Simulation summary

[r2SCAN meta-GGA] monoclinic La4SnSi3 (Cm, #8): volume = 27.4 Å³ per atom